Simulation summary

formula, case, method, remark, result
gas-phase reaction ZnCl(NMe2) → ZnHCl + MeN=CH2, -, r2SCAN-D4//PBE0-D3(BJ), not checked against measurements, reaction enthalpy ΔHr at T = 298 K 90.0 kJ mol⁻¹
the gas-phase oxidative addition Ru(CO)3 + SiH2Cl2 → Ru(SiH2Cl)Cl(CO)3, -, PBE0-D3(BJ)//ωB97X-D3(BJ), the same calculation in ωB97M-V missed its lab check on transition metals' reaction enthalpies, enthalpy change of the reaction at 298 K -172.0 kJ mol⁻¹
metathesis reaction TaF5 + AlCl3 → TaClF4 + AlCl2F in the gas phase, -, PBE0-D3(BJ)//ωB97X-D3(BJ), not checked against measurements, enthalpy change of the reaction at 298 K 7.5 kJ mol⁻¹
the gas-phase reaction Al(hfac)I2 → AlI2 + hfac, hfac: hexafluoroacetylacetonate, ωB97M-V//PBE0-D3(BJ), not checked against measurements, reaction enthalpy ΔrH at T = 298 K 552.6 kJ mol⁻¹
the gas-phase reaction Zr(MeCp)2Me(OMe) + NH3 → Zr(MeCp)2Me(NH2) + MeOH, -, CCSD(T)//PBE0-D3(BJ), not checked against measurements, reaction enthalpy ΔHr at T = 298 K 65.1 kJ mol⁻¹
the gas-phase addition MoO2I2 + H2 → MoH(O)(OH)I2, -, CCSD(T)//ωB97X-D3(BJ), not checked against measurements, enthalpy change of the reaction at 298 K 43.3 kJ mol⁻¹
gas-phase ligand exchange Pt(acac)2 + BH3 → PtH(acac) + BH2OC(CH3)(CHC(CH3)(O)), acac: acetylacetonate, ωB97M-V//ωB97X-D3(BJ), not checked against measurements, enthalpy change of the reaction at 298 K -20.0 kJ mol⁻¹; Gibbs free energy of the products relative to the reactants at 100 °C and 1 bar -46.4 kJ mol⁻¹; Gibbs free energy of the products relative to the reactants at 200 °C and 1 bar -53.7 kJ mol⁻¹; Gibbs free energy of the products relative to the reactants at 300 °C and 1 bar -61.0 kJ mol⁻¹; Gibbs free energy of the products relative to the reactants at 400 °C and 1 bar -68.2 kJ mol⁻¹
gas-phase reaction GeCl3(NiPr2) → GeHCl3 + iPrN=CMe2, -, PBE0-D3(BJ), not checked against measurements, "reaction enthalpy ΔHr at T = 298 K 94.0 kJ mol⁻¹; ΔrS(298 K, 1 bar) 190 J/(mol K)"